{"compound": "reaction TaCp2* → Ta(Cp)* + (Cp)* on Si-terminated TaSi2(10-12)", "method": "harmonic transition-state theory on RPBE//rev-vdW-DF2", "remark": "the surface itself rearranges; the barrier may be far too high, as the path may not begin at the reactant's lowest pose", "log10 of the forward rate constant in s⁻¹ at 200 °C": 7.7, "log10 of the forward rate constant in s⁻¹ at 300 °C": 8.6, "log10 of the forward rate constant in s⁻¹ at 400 °C": 9.3, "300 °C reverse rate constant per site at unit coverages, log10(k/s⁻¹)": -2.8}